Computed values

## ZrAl [Cmcm, no. 63], Al excess of 0.2 at.%
RPBE + dilute-defect thermodynamics results
remark: the same calculation in r2SCAN missed its lab check on diffusion in compounds
effective activation energy at 300 °C of diffusion by the Zr vacancy, formation plus migration (along b): 4.14 eV
effective activation energy at 300 °C of diffusion by the Al interstitial, formation plus migration (along b): 3.43 eV
effective activation energy at 300 °C of diffusion by the Zr interstitial, formation plus migration (along b): 5.18 eV